Simulation summary

## PtAuMg2 in R-3m, No. 166
WC results
density of states within about 0.4 eV of the Fermi level: 0.377 states/eV per atom

## Ta8Nb2C7S in C2/m, No. 12, pair in the middle configuration
DFT (PBEsol) results
density of states within about 0.4 eV of the Fermi level: 0.362 states/eV per atom
interaction energy of the pair (negative for attraction): 0.103 eV

## Cu3AsS4 in P-43m, No. 215, substitutional lithium impurity at the copper site, 1 in every 12 substituted
HSE06 hybrid DFT results
density of states within about 0.4 eV of the Fermi level: 0.151 states/eV per atom

## IrNi5 in Amm2, No. 38
r2SCAN meta-GGA results
density of states within about 0.4 eV of the Fermi level: 1.283 states/eV per atom
spin polarisation near the Fermi level: -63.95 %
largest spin moment on one atom: 0.895 μB

## Ru9Zn7Sb8 in Fm-3m, Ge substituting for Sb (4-fold site), 1 in 8
HSE06 hybrid DFT results
density of states within about 0.4 eV of the Fermi level: 0.515 states/eV per atom

## HfTa3N6 in P21/m, No. 11, substitutional sulfur impurity at the nitrogen site (site 6 of 6), 1 in every 24 substituted
DFT (PBEsol) results
density of states within about 0.4 eV of the Fermi level: 0.230 states/eV per atom

## MnFe4Pt3Ni2 in C2/m, No. 12, substitutional cobalt impurity at the nickel site, 1 in every 6 substituted
DFT (PBEsol) results
density of states within about 0.4 eV of the Fermi level: 1.065 states/eV per atom
spin polarisation near the Fermi level: -6.56 %
net spin moment of the cell: 48.65 μB
largest spin moment on one atom: 2.940 μB

## KTi2F7 in Cmmm, No. 65
DFT-LDA results
density of states within about 0.4 eV of the Fermi level: 0.405 states/eV per atom
spin polarisation near the Fermi level: 91.25 %
largest spin moment on one atom: 0.899 μB

## Ca3Cu7Zn2 in C2/m, No. 12, neutral copper vacancy (6-fold site), 36-atom host supercell
DFT (PBEsol) results
density of states within about 0.4 eV of the Fermi level: 0.462 states/eV per atom

## ordered Ta0.75Nb0.25P in Imm2, No. 44, neutral niobium vacancy, 32-atom host supercell
HSE06 hybrid DFT results
density of states within about 0.4 eV of the Fermi level: 0.255 states/eV per atom

## ordered HfSSe0.75Te0.25 in P3m1, No. 156, substitutional arsenic impurity at the sulfur site (site 1 of 4), 1 in every 12 substituted
DFT-LDA results
density of states within about 0.4 eV of the Fermi level: 0.190 states/eV per atom

## Ti2AlC in R-3m, No. 166
r2SCAN+rVV10 results
density of states within about 0.4 eV of the Fermi level: 0.387 states/eV per atom

## Fe3Ge in Fm-3m, Ta substituting for Fe (next to 4 Fe and 4 Ge), 1 in 24
DFT (PBEsol) results
density of states within about 0.4 eV of the Fermi level: 0.840 states/eV per atom
spin polarisation near the Fermi level: -2.77 %
net spin moment of the cell: 39.76 μB
largest spin moment on one atom: 2.564 μB

## Ta3AlB8 in P6/mmm
vdW-DF-cx results
remark: doubtful: the average over energy may be far from the value at the Fermi level itself, and can even change the other way
density of states within about 0.4 eV of the Fermi level: 0.240 states/eV per atom

## TiNbMoGa in P4mm
HSE06 hybrid DFT results
density of states within about 0.4 eV of the Fermi level: 0.337 states/eV per atom

## SrScPt2In in I-4m2, No. 119, neutral scandium vacancy, 25-atom host supercell
DFT (PBEsol) results
density of states within about 0.4 eV of the Fermi level: 0.597 states/eV per atom